Computed values

[GAM] Al3BAs4 (Cm): Debye temperature from elastic constants = 432.1 K
[PET-MAD-S 1.6 (machine-learned potential)] Mo₂SSe₂Te, neutral missing Se atom (site 1 of 2) in a sheet, vs. pure elements, 36 atoms/cell: formation energy E_f = 2.7 eV
[DFT-HSE06] ScHfZr₆ (Amm2, no. 38), neutral Sc-on-Zr antisite (site 2 of 4), vs. pure elements, 32 atoms/cell (remark: doubtful: it includes the strain energy of another functional's geometry): formation energy E_f = -0.1 eV
[MACE-MPA-0 (machine-learned potential)] Cr₂PdTe₆ (P3̄1m, no. 162), nanosheet, 1L (remark: doubtful: it includes the strain energy of another functional's geometry): enthalpy of formation = -0.2 eV/atom
[DFT-r2SCAN] double perovskite Ba₂MgMoO₆, Cl incorporated on the O sublattice, 1 in every 24 substituted (remark: doubtful): net magnetic moment of the simulation cell (spin only) = 0.482 Bohr magnetons, largest on-site spin moment = 0.175 Bohr magnetons
[DFT-PBEsol] (0001)-oriented D024 ZrPt₃ surface, film 11.5 angstroms in thickness: N(E) within ~0.2 eV of EF = 0.537 states/eV per atom
[r²SCAN+D3(BJ)] HfPt₄S₄Se₆ (Cm, no. 8), nanosheet, 2L: cleavage energy = 0.4 J/m^2
[PET-OMat-S (machine-learned potential)] Ti₂AlC MAX phase (P6₃/mmc, no. 194), vanadium incorporated on the Al sublattice, 1 in every 8 substituted: substitutional energy = 1.8 eV
[DFT-r2SCAN] (010)-oriented In₃AlN₃P surface (Cm, no. 8), film 7.1 angstroms in thickness: avg. NN distance rNN = 1.937 Å, film thickness (nucleus to nucleus) = 6.205 Å, shortest interatomic contact = 1.657 Å
[DFT-r2SCAN] TiMoW₄PtAl (Pm, no. 6): average distance from Mo to its 14 nearest neighbors = 2.901 Å, average distance from W to its 14 nearest neighbors = 2.898 Å
[DFT-r2SCAN] Ag₂SiTe₃ (Cm, no. 8): average volume per atom = 30 Å3/atom
[MACE-MPA-0 (machine-learned potential)] RbK2Cu3As2 (R-3m), neutral Rb vacancy, 32-atom cell, from the pure elements: formation energy E_f = 0.7 eV
[r²SCAN+SOC] (112̄0)-oriented Sr₂Au₂PAs surface (P6̄m2, no. 187), film 4.4 angstroms in thickness (remark: doubtful: it includes the strain energy of another functional's geometry): γ_surf = 0.8 J/m^2
[DFT-PBEsol] (110)-oriented VCr₂Mn surface (F4̄3m, no. 216), film 8.0 angstroms in thickness (remark: doubtful): vacuum work function = 5.0 eV
[HSEsol+SOC] (010)-oriented ordered LaGa₀.₅Al₂.₅ surface (Amm2, no. 38), film 16.5 angstroms in thickness (remark: doubtful): N(E) within ~0.2 eV of EF = 0.389 states/eV per atom
[DFT-PBEsol] BaSr₈As₆ (R3̄, no. 148), neutral interstitial As, vs. pure elements, 30 atoms/cell: formation energy E_f = 0.5 eV
[DFT-r2SCAN] CsCl-type ScPd, neutral missing Sc atom, 32-atom host supercell: average outward relaxation of the first-neighbor shell around the defect = 0.147 Å, displacement d_max of the most displaced host atom = 0.155 Å
[DFT-PBEsol] GaO, (110) film, about 9 Å thick, with In for the outermost Ga: vacuum work function = 4.7 eV
[DFT-PBEsol] BaAl₂S₂Se₂ (Cccm, no. 66): average volume per atom = 27 Å3/atom
[HISS] K₆InTe₄Cl (P6₃mc, no. 186): calculated largest eigenvalue gap in the neighborhood of the Fermi level = 3.212 eV, calculated occupied-unoccupied gap = 3.212 eV
[DFT-HSE06] La₂Ag₃GaAl₄ (P4̄m2, no. 115), neutral missing La atom, 30-atom host supercell: N(E) within ~0.4 eV of EF = 0.394 states/eV per atom
[DFT-r2SCAN] (101̄0)-oriented Co₂Pd surface (P6̄2m, no. 189), film 11.7 angstroms in thickness: N(E) within ~0.2 eV of EF = 0.724 states/eV per atom, spin polarization P close to the Fermi level = -65.17 %, largest on-site spin moment = 2.196 Bohr magnetons
[r²SCAN+SOC] MgPdGa (Pnma, no. 62): N(E) within ~0.4 eV of EF = 0.294 states/eV per atom
[r²SCAN+D3(BJ)-ATM] Ga8TeSe5S2 (Pm), neutral S vacancy (site 2 of 2), 32-atom cell, from the pure elements (remark: doubtful: it includes the strain energy of another functional's geometry): formation energy E_f = 3.5 eV